Calculations on an Au interstitial defect in α-CaF2 with HSE06 yield an Au–F nearest-neighbour bond length for charge +1 of 2.41 Å.